Computed values

compound	symmetry	theory	result
Ga₂PdBa₃	C2/c	r2SCAN meta-GGA	nearest neighbours (Ga–Ga) 2.49 Å; nearest neighbours (Pd–Ga) 2.55 Å; nearest neighbours (Ba–Pd) 3.16 Å
Ag₂Cs₃F₇	I4/mmm	r2SCAN meta-GGA	nearest neighbours (Ag–F) 2.17 Å; nearest neighbours (Cs–F) 3.00 Å
C9H10N4O3	P-1	r2SCAN+rVV10	nearest neighbours (C–C) 1.38 Å
TaBiBaO₆	P3̄1c	r2SCAN meta-GGA	nearest neighbours (Ta–O) 2.00 Å; nearest neighbours (Bi–O) 2.11 Å; nearest neighbours (Ba–O) 2.74 Å
Al₃MnZr₂	R3̄m	r2SCAN meta-GGA	nearest neighbours (Mn–Al) 2.64 Å; nearest neighbours (Zr–Al) 3.07 Å
CsBiP2S6	P21	r2SCAN+rVV10	nearest neighbours (P–S) 1.97 Å; nearest neighbours (Bi–S) 2.76 Å; nearest neighbours (Cs–S) 3.39 Å
RhAuS₂	P2/c	r2SCAN meta-GGA	nearest neighbours (Au–S) 2.33 Å; nearest neighbours (Rh–S) 2.33 Å
Zn₂Ca₂Ge₃	Cmcm	r2SCAN meta-GGA	nearest neighbours (Ge–Ge) 2.48 Å; nearest neighbours (Zn–Ge) 2.52 Å; nearest neighbours (Ca–Ge) 3.08 Å
NiGeP	Pmn2₁	r2SCAN meta-GGA	nearest neighbours (Ni–P) 2.23 Å; nearest neighbours (Ge–P) 2.37 Å
Sc₂SiSb	Cmcm	r2SCAN meta-GGA	nearest neighbours (Si–Si) 2.54 Å; nearest neighbours (Sc–Sb) 2.82 Å
Fe₂OF₃	Cmcm	r2SCAN+U	nearest neighbours (Fe–O) 1.91 Å; nearest neighbours (Fe–F) 2.00 Å
Bi₂Sn₂Sr₅	Cmce	r2SCAN+rVV10	nearest neighbours (Sn–Sn) 2.82 Å; nearest neighbours (Sr–Bi) 3.38 Å
Cr₂ScRb₃S₆	C2/m	r2SCAN meta-GGA	nearest neighbours (Cr–S) 2.48 Å; nearest neighbours (Sc–S) 2.59 Å; nearest neighbours (Rb–S) 3.20 Å
InZnAg₂Ba	Imm2	r2SCAN meta-GGA	nearest neighbours (Ag–Zn) 2.67 Å; nearest neighbours (Zn–In) 2.77 Å; nearest neighbours (Ba–Ag) 3.51 Å
Al₆RhMg₂	P3̄m1	r2SCAN meta-GGA	nearest neighbours (Rh–Al) 2.56 Å; nearest neighbours (Mg–Al) 2.98 Å
Ti5Pd6Cu	Immm	r2SCAN meta-GGA	nearest neighbours (Ti–Pd) 2.68 Å; nearest neighbours (Pd–Cu) 2.69 Å; nearest neighbours (Ti–Ti) 2.78 Å
RhEu₂La	Cmcm	r2SCAN meta-GGA	nearest neighbours (La–Rh) 2.69 Å; nearest neighbours (Eu–Rh) 3.15 Å
Rh2PdSn	I4/mmm	r2SCAN meta-GGA	nearest neighbours (Rh–Pd) 2.75 Å; nearest neighbours (Rh–Sn) 2.75 Å
ScZr2Zn3	P4/mmm	r2SCAN meta-GGA	nearest neighbours (Sc–Zn) 2.86 Å; nearest neighbours (Zr–Zn) 2.88 Å
RhCaF₆	P312	r2SCAN meta-GGA	nearest neighbours (Rh–F) 1.91 Å; nearest neighbours (Ca–F) 2.27 Å
Na2BeS2	Ibam	r2SCAN meta-GGA	nearest neighbours (Be–S) 2.14 Å; nearest neighbours (Na–S) 2.80 Å
Cu₂HoGe₂	I4/mmm	r2SCAN meta-GGA	nearest neighbours (Cu–Ge) 2.41 Å; nearest neighbours (Ho–Ge) 3.08 Å
RhCa₃Ba	Pm3̄m	r2SCAN meta-GGA	nearest neighbours (Ca–Rh) 2.85 Å; nearest neighbours (Ba–Ca) 4.03 Å
Sc3RhAl3Si2	P-62m	r2SCAN meta-GGA	nearest neighbours (Al–Si) 2.56 Å; nearest neighbours (Rh–Al) 2.57 Å; nearest neighbours (Sc–Rh) 2.76 Å
Pd₅Ti	Cmmm	r2SCAN meta-GGA	nearest neighbours (Ti–Pd) 2.70 Å; nearest neighbours (Pd–Pd) 2.71 Å
Co₅Hf₄Sc	P4/mmm	r2SCAN meta-GGA	nearest neighbours (Hf–Co) 2.69 Å; nearest neighbours (Sc–Co) 2.79 Å
C₇H₅Cl₅OTi	P1̄	r2SCAN+rVV10	nearest neighbours (H–C) 1.08 Å; nearest neighbours (C–O) 1.23 Å; nearest neighbours (C–C) 1.38 Å; nearest neighbours (C–Cl) 1.73 Å; nearest neighbours (Ti–O) 2.08 Å; nearest neighbours (Ti–Cl) 2.21 Å
C8H10CdK2N2	C2/c	r2SCAN+rVV10	nearest neighbours (N–H) 1.02 Å; nearest neighbours (C–H) 1.07 Å; nearest neighbours (C–C) 1.22 Å; nearest neighbours (Cd–C) 2.22 Å; nearest neighbours (K–C) 2.95 Å; nearest neighbours (K–N) 2.95 Å
InHg₂CsCl₈	P1̄	r2SCAN+rVV10	nearest neighbours (Hg–Cl) 2.36 Å; nearest neighbours (In–Cl) 2.44 Å; nearest neighbours (Cs–Cl) 3.41 Å
Ba2ScUS6	P21/c	r2SCAN+rVV10	nearest neighbours (Sc–S) 2.55 Å; nearest neighbours (U–S) 2.59 Å; nearest neighbours (Ba–S) 3.16 Å
ZnCoLa	P6̄2m	r2SCAN meta-GGA	nearest neighbours (Co–Zn) 2.56 Å; nearest neighbours (La–Co) 2.93 Å
CdSnO3	Pnma	r2SCAN meta-GGA	nearest neighbours (Sn–O) 2.06 Å; nearest neighbours (Cd–O) 2.25 Å